First-principles data

Task: estimate the r2SCAN+rVV10 result for AgBr3Cd in No. 11.
Answer: E_above_hull 30 meV per atom, E_coh 2.56 eV/atom and D_calc 5.64 g/cm3

Q: What does DFT-r2SCAN give for AlAuY in No. 62?
A: The orbital-resolved DOS at E_F for Y 4d (eV⁻¹ per Y atom) is 0.79, the orbital-resolved DOS at E_F for Au 5d (eV⁻¹ per Au atom) is 0.083 and the orbital-resolved DOS at E_F for Al 3p (eV⁻¹ per Al atom) is 0.43.

Q: What does DFT-r2SCAN give for LaCuO3 in P4/mbm?
A: The magnitude of e²qQ/h at the Cu site is 0.161 MHz and the position of the highest-frequency peak in the copper NQR spectrum is 0.081 MHz.

Task: estimate the DFT-r2SCAN result for PdPt4Sb2 in P4/mmm.
Answer: bulk modulus B 180 GPa

Q: What does DFT-r2SCAN give for IrMo2Nb3 in No. 65 (remark: metallic, and in good metals electrons carry most of the heat)?
A: The B/G is 2.40, the longitudinal elastic wave velocity (v_l) is 5.81 km/s, the shear sound velocity is 3.01 km/s, the average acoustic velocity is 3.37 km/s, the θ_Debye is 394 K and the κ_min is 1.0 W/(m K).

Task: estimate the DFT-r2SCAN result for AsLaO2Ti in No. 63.
Answer: modulus of rigidity 72.7 GPa, elastic modulus (E) 184 GPa, Poisson's coefficient ν 0.27, D_calc 6.15 g/cm3, modulus of hydrostatic compression 132 GPa and universal anisotropy index A^U 0.28

Q: What does DFT-r2SCAN give for CaCu3Ni2 in No. 191?
A: The abs. cross section per particle volume (small sphere in water, 400–700 nm) is 17 μm²/μm³ and the abs. cross section per particle volume (small sphere in water, 700–1350 nm) is 6.1 μm²/μm³.

Q: What does DFT-r2SCAN give for AsPdSe in No. 198?
A: The average QTAIM atomic volume of Pd is 17.2 Å3, the average QTAIM atomic volume of As is 18.8 Å3 and the average QTAIM atomic volume of Se is 22.0 Å3.

Q: What does DFT-r2SCAN give for SbSc6Se5 in No. 12?
A: The imaginary part of the dielectric constant due to interband transitions at 0.5 eV is 51, the imaginary part of the dielectric constant due to interband transitions at 0.75 eV is 13, the imaginary part of the dielectric constant due to interband transitions at 1 eV is 6.1, the imaginary part of the dielectric constant due to interband transitions at 1.25 eV is 4.2, the imaginary part of the dielectric constant due to interband transitions at 1.5 eV is 3.6 and the imaginary part of the dielectric constant due to interband transitions at 2 eV is 2.6.

Q: What does r2SCAN+rVV10 shifted to the HSE06 gap give for GaInS3 in No. 1?
A: The calculated E_onset − E_g is 0.23 eV, the direct absorption onset at α = 10 μm⁻¹ is 3.47 eV, the direct-transition absorption coefficient α(589 nm) is 1.5 per μm and the ideal PCE at 0.5 μm absorber thickness (direct transitions only) is 21.1 %.

Q: What does DFT-r2SCAN give for As3Fe2Te in No. 6?
A: The ρ × λ (worst axis) is 120 ×10⁻¹⁶ Ω m² and the spin polarization of the current is 12 %.

Q: What does DFT-r2SCAN give for CaGe2Pt in No. 63?
A: The R at λ = 450 nm is 43 %, the R at λ = 550 nm is 47 %, the R at λ = 633 nm is 49 % and the R at λ = 650 nm is 50 %.

Task: estimate the DFT-r2SCAN result for IrMn3Zr2 in No. 166.
Answer: formation energy from the elements -0.47 eV/atom

Q: What does DFT-r2SCAN give for Ca2IrN2Rh in No. 47?
A: The stiffness matrix element C11 is 465 GPa, the stiffness matrix element C12 is 59.1 GPa, the stiffness matrix element C13 is 71.4 GPa, the stiffness matrix element C22 is 361 GPa, the stiffness matrix element C23 is 70.0 GPa and the stiffness matrix element C33 is 74.3 GPa.

Task: estimate the DFT-HSE06 result for Fe3O24P6Ti in No. 146.
Answer: calculated E_g (direct) 0.61 eV

Task: estimate the r2SCAN+rVV10 result for methylammonium hexafluorosilicate in No. 58.
Answer: electric field gradient V_zz at N 2.03 ×10²¹ V/m², η of the EFG at N 0.09, magnitude of e²qQ/h at the N site 1.00 MHz, position of the highest-frequency peak in the nitrogen NQR spectrum 0.774 MHz, electric field gradient V_zz at Si 0.142 ×10²¹ V/m² and η of the EFG at Si 0.18

Task: estimate the DFT-r2SCAN result for Ca2HoO6Ta in No. 14.
Answer: bulk modulus B 157 GPa

Q: What does DFT-r2SCAN give for IrPdSn2Sr in No. 129?
A: The average QTAIM atomic volume of Sr is 19.1 Å3, the average QTAIM atomic volume of Ir is 28.4 Å3, the average QTAIM atomic volume of Pd is 23.2 Å3 and the average QTAIM atomic volume of Sn is 21.9 Å3.

Task: estimate the DFT-r2SCAN result for Sc5Ge2Bi2 in Cmce.
Answer: stiffness matrix element C44 34.4 GPa, stiffness matrix element C55 51.3 GPa and stiffness matrix element C66 33.7 GPa

Q: What does DFT-r2SCAN give for NiP8Ru3 in No. 10?
A: The mean atomic volume is 14.4 Å³ per atom.

Task: estimate the DFT-r2SCAN result for Ca2Cl2O3Si in No. 87.
Answer: average QTAIM atomic volume of Ca 12.6 Å3, average QTAIM atomic volume of Si 2.8 Å3, average QTAIM atomic volume of O 15.5 Å3 and average QTAIM atomic volume of Cl 29.7 Å3

Q: What does r2SCAN+rVV10 shifted to the HSE06 gap give for cinnabar (mercury sulfide)?
A: The n(E ⊥ c) at 589 nm is 2.89 and the n (E ∥ c, λ = 589 nm) is 3.16.
In the lab, it shows a refractive index of 2.905 (cinnabar, at 598.5 nm, in the basal plane) and a refractive index of 3.201 (α, at 589 nm, along c, 298 K).

Task: estimate the DFT-r2SCAN result for SrAg2PuF8 in Pmmm.
Answer: net magnetic moment μ 0.00 μB/atom

Task: estimate the r2SCAN shifted to the HSE06 gap result for Li2H2Te in Immm.
Answer: direct absorption onset at α = 1 μm⁻¹ 4.23 eV, calculated E_onset − E_g 0.47 eV, direct absorption onset at α = 10 μm⁻¹ 4.35 eV, direct-transition absorption coefficient α(589 nm) 0.00 per μm and ideal PCE at 0.5 μm absorber thickness (direct transitions only) 0.0 %